Simulation summary

CaV2O5 in Pmmn, Cr substituting for V, 1 in 8
functional: DFT-r2SCAN
remark: not the ground state
lattice constant a: 3.538 Å
lattice constant b: 11.39 Å
lattice constant c: 4.955 Å
mean distance from the doped site to its nearest neighbour: 1.686 Å
change in volume per atom: -0.119 %

CoPS in Pca21
functional: DFT-PBEsol
theoretical widest gap near the Fermi level: 1.112 eV
theoretical gap between filled and empty levels: 1.112 eV
observed: CoPS (pyrite-type derivative, tetragonal): band gap 0.4 eV (298 K)

rhombohedral Mg2Pd3Sn2 in R3m, no. 160, neutral vacant tin site (11-fold site), supercell size: 28 atoms
functional: DFT-HSE06
density of states within about 0.4 eV of the Fermi level: 0.268 states/eV per atom

tetragonal ordered LiCl0.5Br0.5 in P-4m2, no. 115, neutral vacant bromine site, supercell size: 32 atoms
functional: WC
net spin moment of the cell: 1 μB
largest spin moment on one atom: 0.022 μB

rhombohedral CuSiAsS in R3m, no. 160, (11-20)-oriented surface, slab thickness = 7.5 Å
functional: DFT-HSE06
theoretical band gap: 1.25 eV

cubic Fr2KAlCl6 in Fm-3m, no. 225
functional: DFT-PBEsol
remark: without LO-TO splitting
highest zone-center phonon: 342 cm-1

tetragonal Zr2RuGe2 in P4/mbm, no. 127, neutral hydrogen at an interstitial site, relative to the pure elements, supercell of 30 atoms
functional: DFT-PBEsol
formation energy: -0.87 eV

orthorhombic strontium tin oxide in Pnma, no. 62, substitutional sulfur on the oxygen site (5-fold site), 8.33% S substitution
functional: GW (G0W0 from r2SCAN)
theoretical widest gap near the Fermi level: 3.016 eV
theoretical gap between filled and empty levels: 3.016 eV
observed: undoped SrSnO3 (perovskite, Pnma): optical gap 4.06 eV

triclinic CrGe2F6 in P-1, no. 2
functional: BEEF-vdW
volume: 18.9 Å³/atom

monoclinic Co5Ni3Si4 in Pm, no. 6, neutral vacant nickel site (site 2 of 3), supercell size: 24 atoms
functional: DFT-PBEsol
density of states within about 0.4 eV of the Fermi level: 0.861 states/eV per atom

VGaO3 in P63/mmc
functional: DFT-HSE06
remark: doubtful: it includes the strain energy of another functional's geometry
formation energy: -2.32 eV/atom

tetragonal CdIn2GeN4 in I-42m, no. 121
functional: MACE-MPA-0+D3(BJ) (machine-learned potential)
volume: 14.4 Å³/atom

ZrNi4In in F-43m
functional: DFT (LDA)
density of states within about 0.4 eV of the Fermi level: 0.840 states/eV per atom

MgAuP in P3m1
functional: DFT-PBEsol
theoretical band gap: 0.00 eV

triclinic Ba6PN2 in P-1, no. 2, neutral vacant barium site (next to 3 N), relative to the pure elements, supercell of 36 atoms
functional: DFT-PBEsol
remark: doubtful: it relaxed to a cell whose proportions differ from the given one's by over 8%
formation energy: 0.82 eV

rhombohedral Mo2PtAl9 in R3, no. 146, substitutional gallium on the aluminum site (site 3 of 5), on 1 of 36 sublattice sites
functional: r2SCAN+SOC
density of states within about 0.4 eV of the Fermi level: 0.376 states/eV per atom